r2SCAN+rVV10 gives the band of the Si-O stretch of OH bonded to Si (mixed with the bend of OH bonded to Si; motion of the slab's own bonds; 8 modes per cell) at the reacting site after the step O-MoOCl3* + H2O → O-MoOCl2(OH)* + HCl (earlier: MoOCl4 binds at O-H and loses Cl as HCl) on α-cristobalite SiO2(101) with 4.9 single silanols per nm² (1.6 nm² cell) (remark: such values missed their lab check in r2SCAN+rVV10; the product may have lower forms) an intensity-weighted band centre (harmonic) of 909 cm⁻¹ and a harmonic wavenumber after deuteration (H → D) of 894 cm⁻¹.

PBEsol gives the band of the wag of NH2 bonded to Hf and Si (mixed with the twist of NH2 bonded to Hf and Si; one mode per cell) at the reacting site after the step N-H* + HfCl4 → N-HfCl3* + HCl on β-Si3N4(10-10) with 4.5 NH2/nm² and 4.5 NH/nm² (1.3 nm² cell) (remark: such values missed their lab check in r2SCAN+rVV10; the product may have lower forms) a harmonic wavenumber of 946 cm⁻¹.

PBEsol at r2SCAN's lattice predicts that Si on Al's site next to Si on Al's site in theta-Al2O3 (C2/m) (charge -2, Cs symmetry, local vibrational mode: the only one, mainly a stretch of O-Si) (remark: its lab check passed, but had no case like this; may lie within the host's longitudinal optical band) has a harmonic wavenumber of 976 cm⁻¹.